First-principles data

- CsMg2Zn2As3 [Pmmm]: mBJ theoretical widest gap near the Fermi level 1.458 eV, theoretical gap between filled and empty levels 1.458 eV